DFT results

r²SCAN run on Ca3 Ni1 Zn3 [C2/m] finished: Drude plasma frequency = 3.42 eV, root-mean-square Fermi velocity = 4.15 ×10⁵ m/s, ρ0λ product = 19.6 ×10⁻¹⁶ Ω m², minimum unscreened plasma frequency = 2.59 eV, maximum Drude plasma frequency = 4.01 eV, figure of merit ρλ along the optimal transport axis = 15.4 ×10⁻¹⁶ Ω m²
r²SCAN run on Ge1 Pd9 Ti2 [P4/mmm] finished: Drude plasma frequency = 1.90 eV, root-mean-square Fermi velocity = 3.39 ×10⁵ m/s, ρ0λ product = 50.8 ×10⁻¹⁶ Ω m², minimum unscreened plasma frequency = 1.44 eV, maximum Drude plasma frequency = 2.09 eV, figure of merit ρλ along the optimal transport axis = 43.0 ×10⁻¹⁶ Ω m²
r²SCAN run on C3 In3 Ti2 V4 [C2/c] finished: Drude plasma frequency = 2.07 eV, root-mean-square Fermi velocity = 1.96 ×10⁵ m/s, ρ0λ product = 26.6 ×10⁻¹⁶ Ω m², minimum unscreened plasma frequency = 1.90 eV, maximum Drude plasma frequency = 2.17 eV, figure of merit ρλ along the optimal transport axis = 24.4 ×10⁻¹⁶ Ω m²
r²SCAN run on Rh4Cu15Au [P4/mmm] finished: Drude plasma frequency = 4.38 eV, root-mean-square Fermi velocity = 3.80 ×10⁵ m/s, ρ0λ product = 10.9 ×10⁻¹⁶ Ω m², minimum unscreened plasma frequency = 4.10 eV, maximum Drude plasma frequency = 4.51 eV, figure of merit ρλ along the optimal transport axis = 10.1 ×10⁻¹⁶ Ω m²
r2SCAN+rVV10 run on indium(I) selenide (In2Se) [P-3m1] finished: Drude plasma frequency = 5.08 eV, root-mean-square Fermi velocity = 9.58 ×10⁵ m/s, ρ0λ product = 19.0 ×10⁻¹⁶ Ω m², minimum unscreened plasma frequency = 4.78 eV, maximum Drude plasma frequency = 5.65 eV, figure of merit ρλ along the optimal transport axis = 15.3 ×10⁻¹⁶ Ω m²
r²SCAN run on LiIrPt2 [Cmmm] finished: Drude plasma frequency = 7.38 eV, root-mean-square Fermi velocity = 7.63 ×10⁵ m/s, ρ0λ product = 7.27 ×10⁻¹⁶ Ω m², minimum unscreened plasma frequency = 6.52 eV, maximum Drude plasma frequency = 8.57 eV, figure of merit ρλ along the optimal transport axis = 5.68 ×10⁻¹⁶ Ω m²
r²SCAN run on Pt4 Sb3 Sr2 Zn1 [P-4m2] finished: Drude plasma frequency = 4.21 eV, root-mean-square Fermi velocity = 6.19 ×10⁵ m/s, ρ0λ product = 18.1 ×10⁻¹⁶ Ω m², minimum unscreened plasma frequency = 3.31 eV, maximum Drude plasma frequency = 4.59 eV, figure of merit ρλ along the optimal transport axis = 14.9 ×10⁻¹⁶ Ω m²
r²SCAN run on Ru1 Si2 Ti1 Y1 [I-4m2] finished: Drude plasma frequency = 2.94 eV, root-mean-square Fermi velocity = 4.27 ×10⁵ m/s, ρ0λ product = 25.8 ×10⁻¹⁶ Ω m², minimum unscreened plasma frequency = 2.36 eV, maximum Drude plasma frequency = 3.20 eV, figure of merit ρλ along the optimal transport axis = 22.0 ×10⁻¹⁶ Ω m²